crystal; system; functional; remark; result
amorphous SiO2 surface with OH at an areal density of 4.1 nm⁻²; "C atom (in C12H33HfN4; bonded to 3 H and N; C-N 1.48 Å) of reacted Hf(NEtMe)4 (turned into C12H33HfN4 (with H from the slab, on O)), 0.69 nm⁻² coverage"; HSE06 ΔSCF on r2SCAN+rVV10 geometries; "not checked against measurements; one small patch, and a learned potential made the glass; the surface is metastable, as it has a lower form; other products may be lower"; binding-energy offset of the C 1s photoemission line from that of C bonded to one N and 3 H in Hf(NMeEt)4 gas -0.07 eV
(2×2)-O/Ru(0001) (0.25 ML, hcp hollow); "C atom (in C4H12N2Si; bonded to 3 H and N; C-N 1.48 Å; one of 2 alike) of reacted SiH2(NMe2)2 (split into C4H12N2Si (on O and Ru) and 2 × H (on Ru)), 0.99 nm⁻² coverage"; RPBE ΔSCF on r2SCAN+rVV10 geometries; "not checked against measurements; other products may be lower"; core-level C 1s binding-energy shift (relative to C bonded to 3 H and N in gaseous SiH2(NMe2)2, after adding the adsorbate-free surface's work function) -1.01 eV